AgInSn2 [P4/mmm], (110) surface, 7.0 Å film by optB88-vdW -> workfunction 4.25 eV
PtTaS2Se2 [Cm], freestanding sheet, 3-layer by BEEF-vdW (remark: doubtful) -> workfunction 5.09 eV
WMo2Ge6 [Fmmm], (010) surface, 8.2 Å film by MS1 -> workfunction 4.46 eV
ScSbSe2Te, Te(Sb)[0] (site 3 of 3) in a sheet, 30-site supercell by r²SCAN (remark: doubtful) -> workfunction 4.39 eV
AlAu2Ti (110) surface [Fm-3m], 4.5 Å thick film by r²SCAN -> workfunction 4.43 eV
AuSb (100) surface [Pnma], 12.3 Å thick film by HSE06 -> workfunction 4.40 eV
IrYCa (110) surface [F-43m], 16.6 Å thick film by TASK (remark: doubtful) -> workfunction 2.36 eV
Sn2YMg (100) surface [I4/mmm], 6.8 Å thick film by r²SCAN -> workfunction 3.55 eV
MoNb2HfC4 (010) surface [C2/m], 6.3 Å thick film by optB88-vdW -> workfunction 4.22 eV
Si2Te, Cl(Te) in a sheet, substitution level 1/8 by r²SCAN (remark: doubtful) -> workfunction 4.10 eV
FeSb2 (010) surface [Pnnm], 16.1 Å thick film by r²SCAN+rVV10 (remark: doubtful) -> workfunction 4.93 eV
MgYPd2 [P4/mmm], (110) surface, 9.5 Å film by PBEsol -> workfunction 3.64 eV
YZr5N6 [C2/m], (010) surface, 14.6 Å film by MS-PBEl -> workfunction 2.39 eV
Y5N (11-20) surface [R-3m], 6.9 Å thick film by r²SCAN -> workfunction 2.98 eV
RhIr5 (110) surface [Amm2], 6.9 Å thick film by BLYP -> workfunction 4.44 eV
Cu5Pd6V (010) surface [Cmmm], 17.5 Å thick film by HSE06 -> workfunction 4.58 eV
ZnAgPd3 (001) surface [C2/m], 21.1 Å thick film by HSE06 -> workfunction 4.34 eV
In3MgBa (100) surface [I-4m2], 9.5 Å thick film by mTASK -> workfunction 3.12 eV
Zn4Ca5Ge (110) surface [P4/mmm], 10.1 Å thick film by PBEsol -> workfunction 3.14 eV
Ir2Ti2Mg, film with its surfaces parallel to the (101) planes, film thickness ~11 Å, plane indexed on the ordered lattice by r²SCAN -> workfunction 3.79 eV
InAg8 (100) surface [I4/mmm], 17.3 Å thick film by r²SCAN+D3(BJ)-ATM -> workfunction 4.09 eV
orthorhombic TiGdO3 (001) surface, 5.3 Å thick film by PBEsol -> workfunction 2.89 eV
Mg2YAs2 [P-3m1], (0001) surface, 13.7 Å film by r²SCAN -> workfunction 2.09 eV
V2PtS6 [C2/m], freestanding sheet, layer number N = 1 by r²SCAN -> workfunction 5.65 eV